Formula & Space group & System & Method & Remark & Work function Φ [eV] \\
\hline
La$_3$Pt$_2$Cu$_4$ & - & thin film exposing the (001) face, ~8 Å thick ({10-11} of the parent hexagonal lattice), outermost Cu replaced by Au & vdW-DF & - & 3.13 \\
FeIrGa & P$\bar{6}$2m, no. 189 & (10$\bar{1}$0)-oriented surface, 16.4 Å thick film & DFT (r2SCAN) & - & 4.87 \\
NbNiB2 & Pnma & (001) surface, 4.1 Å film & hybrid DFT (HSE06) & - & 4.73 \\
TaWMo$_2$C$_4$ & P3m1, no. 156 & (11$\bar{2}$0)-oriented surface, 4.4 Å thick film & r²SCAN+SOC & - & 4.28 \\
Bi$_5$Sb$_7$ & - & thin film exposing the (010) face, ~13 Å thick ({11-20} of the parent hexagonal lattice), outermost Sb replaced by Sn & hybrid DFT (HSE06) & doubtful: this k-mesh is coarse for a metal & 4.34 \\
RuPtZnAl & F$\bar{4}$3m, no. 216 & (1 1 0)-oriented surface, 4.2 Å thick film & hybrid DFT (HSE06) & - & 4.70 \\
Ir2Zn2B & P4/mbm & (100) surface, 11.3 Å film & DFT (LDA) & - & 4.22 \\
Ti4Nb3 & I4/mmm & (110) surface, 6.9 Å film & DFT (r2SCAN) & - & 4.59 \\
MgAg8Sn2 & C2/m & (110) surface, 3.9 Å film & HSE12s & - & 4.41 \\
Ag3Cu2 & I4/mmm & (110) surface, 7.9 Å film & r²SCAN+D4 & - & 4.32 \\
Sr$_2$MgAu & - & thin film exposing the (110) face, ~8 Å thick, indexed on the ordered crystal's axes, outermost Au replaced by Cu & DFT (LDA) & - & 2.81 \\
PdNi$_3$B$_2$ & Fmm2, no. 42 & (1 1 0)-oriented surface, 5.6 Å thick film & vdW-DF & - & 4.79 \\
Ta$_3$W$_2$Mo & Cmmm, no. 65 & (0 1 0)-oriented surface, 6.8 Å thick film & AM05 & - & 4.35 \\
Ta2Mo5 & R-3m & (0001) surface, 6.4 Å film & r²SCAN+SOC & - & 3.96 \\
Pt2CuIn4 & R-3m & (10-11) surface, 3.7 Å film & DFT-PBEsol & - & 4.03 \\
TiNbAlN & P$\bar{6}$m2, no. 187 & (11$\bar{2}$0)-oriented surface, 7.5 Å thick film & r²SCAN+SOC & - & 3.38 \\
Sc$_3$Pt$_2$In & P4/mmm, no. 123 & (1 1 0)-oriented surface, 9.3 Å thick film & hybrid DFT (HSE06) & - & 3.69 \\
Ta$_2$RuFe$_3$ & P6$_3$/mmc, no. 194 & (10$\bar{1}$0)-oriented surface, 4.1 Å thick film & hybrid DFT (HSE06) & - & 4.14 \\
ordered NbW$_{0.5}$Mo$_{0.5}$C$_2$ & P3m1, no. 156 & (11$\bar{2}$0)-oriented surface, 5.9 Å thick film & DFT-PBEsol & - & 4.07 \\
Ni$_6$AuZn$_5$ & P2/m, no. 10 & (0 0 1)-oriented surface, 18.7 Å thick film & DFT-PBEsol & doubtful: the cell's symmetry or starting geometry may have kept it from a lower structure & 4.93 \\
RuRh$_3$ & P6$_3$/mmc, no. 194 & (0001)-oriented surface, 6.5 Å thick film & HISS & - & 4.93 \\
V$_2$MnPd$_8$ & - & thin film exposing the (100) face, ~13 Å thick, indexed on the ordered crystal's axes & hybrid DFT (HSE06) & doubtful & 3.97 \\
Pd$_5$In$_2$Ge & Pbam, no. 55 & (1 0 0)-oriented surface, 11.2 Å thick film & v2-sregTM & - & 4.44 \\
indium bismuthide & - & thin film exposing the (010) face, ~8 Å thick, indexed on the ordered crystal's axes, outermost In replaced by Ga & TASK & doubtful: the run may have ended in a false, metastable or unconverged electronic or spin state & 4.00 \\
SrAgBi & R$\bar{3}$m, no. 166 & (11$\bar{2}$0)-oriented surface, 7.5 Å thick film & BLYP & - & 3.04 \\
V$_3$Mo$_3$Sb$_2$ & R32, no. 155 & (10$\bar{1}$0)-oriented surface, 10.1 Å thick film & DFT-PBEsol & - & 4.21 \\
FeRh4Si2 & R-3m & (0001) surface, 13.3 Å film & SOGGA & - & 4.37 \\
In$_2$AlN$_3$ & P$\bar{3}$m1, no. 164 & (11$\bar{2}$0)-oriented surface, 4.7 Å thick film & hybrid DFT (HSE06) & - & 4.50 \\
ZrTaW$_2$C$_4$ & P2$_1$/m, no. 11 & (0 1 0)-oriented surface, 7.8 Å thick film & DFT (r2SCAN) & - & 3.96 \\
AuCuIn & - & (001) film, about 14 Å thick (on the ordered crystal's own axes), with Al for the outermost In & hybrid DFT (HSE06) & doubtful & 4.52 \\
WTi$_3$Mo$_2$C$_6$ & C2/m, no. 12 & (1 0 0)-oriented surface, 9.2 Å thick film & DFT-PBEsol & - & 4.14 \\
CoPdNi$_2$ & I$\bar{4}$m2, no. 119 & (1 0 0)-oriented surface, 5.4 Å thick film & DFT (r2SCAN) & - & 4.72 \\